Calculated properties

adlayer of iPr-dad on Al/Co-terminated CoAl(110), 1.6 nm² cell, iPr-dad: 1,4-diisopropyl-1,4-diazabutadiene | r2SCAN+rVV10//rev-vdW-DF2 (remark: not checked against measurements; at best metastable in rev-vdW-DF2; a forced packing, past saturation; the energy of spin polarization is rev-vdW-DF2's; the slab's lower magnetic state isn't used) | mean adsorption energy per adsorbate (negative if bound) (3.1 per nm²): -0.51 eV
ethylbenzene adlayer on Ru(10$\bar{1}$1), 0.93 nm² cell, PhEt: ethylbenzene | r2SCAN+rVV10//rev-vdW-DF2 (remark: not checked against measurements) | mean adsorption energy per adsorbate (negative if bound) (1.1 per nm²): -3.25 eV | mean adsorption energy per adsorbate (negative if bound) (2.2 per nm²): -2.74 eV | mean adsorption energy per adsorbate (negative if bound) (3.2 per nm²): -1.94 eV
Rh(211) slab with a CO adsorbate layer, 1.07 nm² surface supercell | r2SCAN+rVV10//rev-vdW-DF2 (remark: the slab's lower magnetic state isn't used) | mean adsorption energy per adsorbate (negative if bound) (0.9 per nm²): -2.37 eV | mean adsorption energy per adsorbate (negative if bound) (5.6 per nm²): -2.33 eV | mean adsorption energy per adsorbate (negative if bound) (7.5 per nm²): -2.27 eV | mean adsorption energy per adsorbate (negative if bound) (9.4 per nm²): -2.21 eV | mean adsorption energy per adsorbate (negative if bound) (11.2 per nm²): -2.13 eV | mean adsorption energy per adsorbate (negative if bound) (13.1 per nm²): -1.96 eV